{"formula": "GaS(0001) (P6₃/mmc) with a MoSe₂(0001) (P6₃/mmc) overlayer", "xc": "r2SCAN+rVV10", "work of separation [J/m²]": 0.269, "shortest distance across [Å]": 3.52, "interface dipole [eV]": 0.0246}
{"formula": "HgIn(01-12) (R-3m)/Na₃AgO₂(110) (Ibam) contact", "xc": "r2SCAN+rVV10 with HSE06 band edges", "remark": "this method failed a lab check: a barrier's change between two metals on one substrate", "electron barrier [eV]": 1.22, "hole barrier [eV]": 1.07}
{"formula": "monolayer WSe2 on NiTe2", "xc": "r2SCAN+rVV10", "unrelaxed work of separation [J/m²]": 0.295, "spacing [Å]": 3.56, "work function of the contact [eV]": 4.66, "change of vacuum level on adding the sheet [eV]": -0.109}
{"formula": "monolayer W₀.₇₅Mo₀.₂₅Te₂ stacked on monolayer phosphorene", "xc": "r2SCAN+rVV10 with HSE06 band edges", "remark": "this method failed a lab check: barrier for holes", "hole barrier from the lower sheet into the upper [eV]": -0.475}
{"formula": "TaB₂(0001) (P6/mmm)/Cu₂WS₄(001) (I-42m) contact", "xc": "r2SCAN+rVV10 with HSE06 band edges", "remark": "this method failed a lab check: a barrier's change between two metals on one substrate", "electron barrier [eV]": 0.788, "hole barrier [eV]": 1.51}
{"formula": "Fm-3m ZrN(100) on P-3m1 Ag2BaS2(0001)", "xc": "r2SCAN+rVV10 with HSE06 band edges", "remark": "this method failed a lab check: a barrier's change between two metals on one substrate", "electron barrier [eV]": -0.310, "hole barrier [eV]": 2.30}
{"formula": "Cs₂SnCl₆(111) (Fm-3m) with a SrMg₂As₂(0001) (P-3m1) overlayer", "xc": "r2SCAN+rVV10", "work of separation [J/m²]": 0.525, "shortest distance across [Å]": 2.44, "interface dipole [eV]": -1.29}
{"formula": "BN(110) (F-43m) with a Gd₂O₃(110) (Ia-3) overlayer", "xc": "r2SCAN+rVV10", "work of separation [J/m²]": 1.79, "shortest distance across [Å]": 1.48, "interface dipole [eV]": -3.12}
{"formula": "Ag₃Sn(100) (Pmmn) with a Na(110) (Im-3m) overlayer, coincidence cell 2", "xc": "r2SCAN+rVV10", "work of separation [J/m²]": 1.08, "shortest distance across [Å]": 2.80, "contact potential [eV]": -1.61}
{"formula": "R-3 BaSnF6(10-10) on P21/c TaON(100)", "xc": "r2SCAN+rVV10 with HSE06 band edges", "valence offset (film less substrate) [eV]": -4.08, "conduction offset (film less substrate) [eV]": 0.593}
{"formula": "NaCl-type barium oxide", "xc": "DFT-r2SCAN", "volume [Å³ per atom]": 21.3}
{"formula": "Fddd TiSi2(010) on F-43m AlSb(110)", "xc": "r2SCAN+rVV10 with HSE06 band edges", "remark": "this method failed a lab check: a barrier's change between two metals on one substrate", "electron barrier [eV]": 0.957, "hole barrier [eV]": 0.598}
{"formula": "I-42d CuAlSe2(110) on Pm-3m TlCl(110)", "xc": "r2SCAN+rVV10 with HSE06 band edges", "valence offset (film less substrate) [eV]": 1.55, "conduction offset (film less substrate) [eV]": 1.59}
{"formula": "P63/mmc Ti(10-10) on Pbam PbZrO3(011)", "xc": "r2SCAN+rVV10 with HSE06 band edges", "remark": "this method failed a lab check: a barrier's change between two metals on one substrate", "electron barrier [eV]": 0.748, "hole barrier [eV]": 2.79}
{"formula": "Sn(110) (I4₁/amd)/HfZrO₄(110) (P-1) [baddeleyite (110)] contact, coincidence cell 2", "xc": "r2SCAN+rVV10 with HSE06 band edges", "remark": "this method failed a lab check: a barrier's change between two metals on one substrate", "electron barrier [eV]": 1.87, "hole barrier [eV]": 3.50}
{"formula": "Ga₀.₃₇₅In₀.₆₂₅As/In₀.₂₅Al₀.₇₅As₀.₈₇₅P₀.₁₂₅ heterojunction, coherently strained to (001)-oriented InP", "xc": "HSE06 + spin-orbit coupling", "electron barrier from the first layer into the second [eV]": 0.811, "hole barrier from the first layer into the second [eV]": 0.360, "calculated first layer's gap [eV]": 0.536, "calculated second layer's gap [eV]": 1.71}